First-principles data

formula  symmetry  system  functional  remark  result
cubic ReTl₂Cl₆  Fm3̄m  Zn_{Tl} defect, 1/8 substitution  LDA  not the ground state; doubtful: the cell's symmetry or starting geometry may have kept it from a lower structure  calculated widest band gap in the vicinity of the Fermi level 0.302 eV; calculated highest occupied to lowest unoccupied eigenvalue gap 0.302 eV
orthorhombic Al₆Cu₅Ni  Cmmm  -  PBEsol  -  electronic DOS in a window of about ±0.4 eV centered on the Fermi energy 0.238 states/eV per atom
Co₅Fe  -  (010) surface slab, ca. 10 Å thick  PBEsol  -  electronic DOS in a window of about ±0.2 eV centered on the Fermi energy 1.214 states/eV per atom; spin polarisation near the Fermi level -65.74 %; largest atomic spin magnetic moment 2.496 μ_B
6R-TaSe₂  R3m  Sr_{Ta} defect (site 1 of 2), 1/8 substitution  rVV10  -  substitutional energy 0.34 eV
hexagonal AlRuZr₄C₂  P6̄m2  (112̄0) surface plane, 6.5 Å thick film  r2SCAN  doubtful  electronic DOS in a window of about ±0.2 eV centered on the Fermi energy 0.538 states/eV per atom
orthorhombic GdSr₂O₄  Pbam  (100) surface plane, 9.2 Å thick film  HISS  -  net spin moment 0.86 μB per atom
Zr5Te4  I4/m  Ca substituting for Zr (12-fold site), 1 in 15  PBEsol  -  substitutional energy 1.34 eV
orthorhombic BiTlRbCs  Imm2  (010) surface plane, 9.4 Å thick film  PBEsol  -  work function φ 2.33 eV
orthorhombic Ga₂MoTi₃  Cmmm  -  PET-OMAD-S (machine-learned potential)  without LO-TO splitting  highest Γ-point phonon frequency 303 cm^-1
ZrNiGe  P4/nmm  -  rMS-RPBEl  -  electronic DOS in a window of about ±0.4 eV centered on the Fermi energy 0.590 states/eV per atom
tetragonal MnMgRb₂F₆  P4/mmm  Ag_{Mg} defect, 1/4 substitution  r2SCAN  not the ground state  total spin moment per cell 19 μ_B; largest atomic spin magnetic moment 4.132 μ_B
MgAgSn  I4/mmm  (110) surface, 9.0 Å film  N12  -  work function φ 3.66 eV
rhombohedral InAgPd₂Sc₄  R3̄m  -  HSE06  -  electronic DOS in a window of about ±0.4 eV centered on the Fermi energy 0.519 states/eV per atom
tetragonal Ni₃Mn  I4/mmm  (100) surface plane, 3.5 Å thick film  PBEsol  -  net spin moment 1.47 μB per atom
C15b SnCu₄Mg  -  -  r²SCAN+rVV10  -  electronic DOS in a window of about ±0.4 eV centered on the Fermi energy 0.195 states/eV per atom
orthorhombic In₄AuBa₂Ge₃  C222  Bi_{Ge} defect (4-fold site), 1/9 substitution  PBEsol  -  electronic DOS in a window of about ±0.4 eV centered on the Fermi energy 0.392 states/eV per atom
Hg2Mg3Se3Te2  Cm  -  LDA  doubtful: it includes the strain energy of another functional's geometry  formation energy -0.69 eV atom⁻¹
monoclinic Zn₂Sr₂As₃  C2/m  Ga_{Zn} defect (site 1 of 2), 1/12 substitution  optB88-vdW  doubtful: it includes the strain energy of another functional's geometry  substitutional energy 0.45 eV
cubic Ni₇Ir  Fm3̄m  In_{Ir} defect, 1/4 substitution  HSE06  -  electronic DOS in a window of about ±0.4 eV centered on the Fermi energy 0.291 states/eV per atom; spin polarisation near the Fermi level -35.09 %; largest atomic spin magnetic moment 1.143 μ_B
trigonal La₂BaSe₃  P3̄m1  -  HSE12  -  electronic DOS in a window of about ±0.2 eV centered on the Fermi energy 0.321 states/eV per atom
AlB2-type TiB2  P6/mmm  -  vdW-DF-C09  -  electronic DOS in a window of about ±0.4 eV centered on the Fermi energy 0.141 states/eV per atom
rhombohedral Rh₃La₂Ge  R3̄m  Rh_{Ge}⁰ defect, 24-atom host supercell  HSE06  -  electronic DOS in a window of about ±0.4 eV centered on the Fermi energy 0.393 states/eV per atom
monoclinic NiMnIn₂O₆  P2₁/c  (010) surface plane, 10.6 Å thick film  PBEsol+U  -  VBM depth below vacuum 6.27 eV
triclinic Cu₄Ag₄PtRu₅  P1̄  -  r2SCAN  -  bulk elastic modulus 172 GPa
hexagonal Nb₃Ti₃Ge₂Si  P6̄2m  (101̄0) surface plane, 17.7 Å thick film  r2SCAN  -  specific surface energy 2.29 J m⁻²
MgSc3Pd2  P4/mmm  (110) surface, 9.5 Å film  MACE-MPA-0 (machine-learned potential)  -  specific surface energy 1.02 J m⁻²
monoclinic Pd₅Pt₂  C2/m  (001) surface plane, 18.2 Å thick film  r²SCAN+SOC  -  work function φ 4.73 eV
orthorhombic AuAgK₂C₄  Pmmm  -  r2SCAN  -  calculated bandgap energy 2.37 eV
orthorhombic Pd₅PtGeSi₂  Amm2  Zn_{Pd} defect (site 3 of 3), 1/20 substitution  PET-OMat-S (machine-learned potential)  -  substitutional energy 0.67 eV
Zn₂Ni₆Ge  -  (101̄0) surface slab, ca. 12 Å thick, in the ordered crystal's own setting, outermost Ni sites occupied by Pt  r2SCAN  -  electronic DOS in a window of about ±0.2 eV centered on the Fermi energy 0.731 states/eV per atom
tetragonal ZrSc₂YSb₂  I4mm  -  HSE06  -  calculated bandgap energy 0.00 eV
Y4GeBiSe2  P2/m  P substituting for Bi, 1 in 4  r2SCAN  -  lattice parameter a 7.227 Å; lattice parameter b 4.184 Å; c-axis lattice parameter 7.277 Å; average distance from the dopant site to its 6 nearest neighbors 2.834 Å; relative change in mean atomic volume -2.027 %